Compound	Space group	Theory	Result
AgZr	P-3m1	r²SCAN	density 8.158 g/cm³; mean distance to the nearest neighbour 2.969 Å; lattice constant a 3.052 Å; lattice constant c 10.04 Å; mean distance from the Ag site to its 12 nearest neighbours 3.011 Å
MgMoCu2	P4/mmm, #123	r²SCAN	density 7.295 g/cm³; mean distance to the nearest neighbour 2.691 Å; lattice constant a 2.740 Å; lattice constant c 7.497 Å; mean distance from the Cu site to its 12 nearest neighbours 2.711 Å
NaIn3P2Te2	P-4m2, #115	r²SCAN	density 4.525 g/cm³; mean distance to the nearest neighbour 2.691 Å; lattice constant a 4.316 Å; lattice constant c 13.49 Å; mean distance from the Na site to its 4 nearest neighbours 3.042 Å
Rb3KBr4F4	Amm2, #38	r²SCAN	density 3.668 g/cm³; mean distance to the nearest neighbour 2.527 Å; lattice constant a 5.652 Å; lattice constant b 5.652 Å; lattice constant c 19.59 Å; mean distance from K to its 5 nearest neighbours 2.784 Å